1. CuSnSb [F4̄3m], (1 1 0) surface plane, 4.6 Å film: HISS calculated band-gap energy 0.00 eV
2. RaCdSbF [P4/nmm], Se replacing Sb, 1 in 8: PET-MAD-S 1.6 (machine-learned potential) energy of substitution -0.78 eV
3. ordered SnS₀.₂₅Se₁.₇₅ [Cm], two-dimensional (2D) nanosheet, 1 layer: rVV10 harmonic mean of the directional hole effective masses 0.370 m_e
4. ordered MgSn₀.₅Ge₀.₅N₂ [Pmn2₁], Pb replacing Sn, 1 in 4: hybrid DFT (HSE06) energy of substitution 1.98 eV
5. ordered InGaSe₂.₅Te₀.₅ [Cm], two-dimensional (2D) nanosheet, 1 layer: HISS (remark: doubtful) IP 6.44 eV
6. CoNi2CuAl4 [R-3m]: DFT (r2SCAN) lattice parameter along the a axis 4.059 Å, c-axis lattice parameter 19.97 Å
7. Mg₄Co [C2/c]: PBEsol+DMFT maximum dynamically screened moment of a d shell in the paramagnetic state 0.582 μB, maximum instantaneous local moment of a d shell 1.364 μB, quasiparticle mass enhancement 1.976
8. TiAl (titanium monoaluminide) [Pmma], (0 1 0) surface plane, 17.4 Å film: DFT (LDA) N(E) within ~0.2 eV of EF 1.132 states/eV per atom
9. ordered Cd₀.₅Hg₀.₅S [P4̄m2], (1 0 0) surface plane, 6.2 Å film: hybrid DFT (HSE06) calculated smallest direct gap 2.087 eV
10. Hf₅MoSi₄ [P4/m]: PET-OMat-S (machine-learned potential) V/N 17.4 Å^3/atom
11. TaIrNiZn [I4̄m2], Fe replacing Ir, 1 in 8: HISS N(E) within ~0.4 eV of EF 0.212 states/eV per atom
12. Zr₂NbSi₂ [P4/mbm]: DFT-PBEsol N(E) within ~0.4 eV of EF 0.492 states/eV per atom